Calculated properties

Q: What does r2SCAN+rVV10 give for the etch step F2(g) → 2 F (together on the site's own Ge), with the surface's Ge-Ge and Ge-Ge parted, and Ge-Ge formed (the first reaction of F2 near the Ge-H end group's bond of (*Ge)(*GeH)2GeH) on Ge(110) with a single hydrogen atom chemisorbed on each first-layer germanium atom (in-plane cell area of 1.36 nm²) (remark: its k-points omit Γ, so the gap may be too wide)?
A: The HOMO level of the slab before the etch step (E_vac = 0) is -4.97 eV and the energy of the lowest unoccupied state of the initial slab, referenced to vacuum is -2.84 eV.

Task: estimate the rev-vdW-DF2 result for Co(CO)3(NO) adsorbed on N-precovered (5.4 nm⁻²) Si-terminated CoSi2(111) (A = 1.12 nm²) (remark: this method missed its lab check on clean surfaces; the surface itself rearranges; the layer rearranges into a higher form than its reference, and a lower one may exist; the layer has a lower arrangement that the search missed; may include a further rebuilding of the surface; the layer is metastable; it binds differently on the clean surface).
Answer: adsorption energy relative to that on the clean surface (positive = destabilized) -1.24 eV

Task: estimate the DD-PBE0 on HSE06 geometries result for P on Si's site next to Ti on Si's site in beta-Si3N4 [P63/m] (charge 0, spin 1/2, about C1 symmetry, nucleus: Si with 4 N at 1.67 to 1.76 Å, 2.95 Å from the atom with the most spin) (remark: the isotropic part lacks core polarization).
Answer: A_iso(²⁹Si) -22.8 MHz and anisotropic HF interaction constant b for ²⁹Si (defined by A∥ = a + 2b) -0.88 MHz

Task: estimate the TASK result for interstitial H near the interface of Hf0.5Zr0.5O2/SiO2 on Si(001) (2.1 Å on the SiO2 side of interface 2, the first interface of SiO2 with Hf0.5Zr0.5O2, bonds to 1 O (q = +1), to 1 Hf (q = -1)) (remark: one site in one model; shallow levels aren't counted).
Answer: charge state stable for all Fermi levels in the Si band gap -1 e

Task: estimate the harmonic transition-state theory on optB88-vdW//rev-vdW-DF2 result for the reaction Rh(C2H4)2(Cp)* → Rh(C2H4)(Cp)* + C2H4* on Rh(111) precovered with 5.1 O per nm² (A = 1.57 nm²) (remark: the same calculation in rev-vdW-DF2 missed its lab check on clean surfaces' barriers; any barrier to entering the layer is left out; only an estimate, as no saddle converged; may be too fast, as any rise to the separated fragments isn't counted).
Answer: log₁₀ of the reaction probability per gas-surface collision at 300 °C, without blocking by the layer -2.6

Task: estimate the r2SCAN+rVV10 result for Si(OEt)4 adsorbed on fluorinated bixbyite Y2O3(111), with 3.1 bridging F per nm² (0.52 intact molecules per nm²).
Answer: Bader charge on the adsorbate (net, positive for electron loss) -0.02 e and vacuum level shift ΔE_vac due to adsorption -0.31 eV

Q: What does HSE06-D3(BJ)//r2SCAN+rVV10 give for the reaction O-AlMe2* + MeOH → O-AlMe(OMe)* + CH4 (co-reactant's ligand exchange; following O-H* + AlMe3 → O-AlMe2* + CH4; the grafted Al is bonded to one O and one OH of the surface) on α-cristobalite SiO2(101) at a hydroxyl coverage of 4.9 nm⁻² (one OH per silanol Si) (simulation cell of area 1.63 nm²) (remark: not checked against measurements)?
A: The E(pre-reaction complex) − E(surface) − E(gas-phase reactant) is -0.98 eV, the reaction energy from separated reactants to separated products is -0.98 eV, the final-state energy with the by-product desorbed, referenced to the isolated reactants (best site found) is -1.81 eV, the ΔE (separated reactants → adsorbed products, before desorption) is -1.26 eV and the E_des of the gas-phase product is 0.28 eV.

Task: estimate the BEEF-vdW on rev-vdW-DF2 geometries result for an ordered monolayer of the phosphonic acid C12H27O3P (R-PO(OH)2 → RPO3* + H2, R = dodecyl) on bare Al(111) (3.63 molecules per nm², 1 per cell) (remark: not checked against measurements; a thicker slab binds a little more weakly).
Answer: reaction energy per molecule relative to the uncoated surface and gas-phase molecules (negative = favorable) -3.84 eV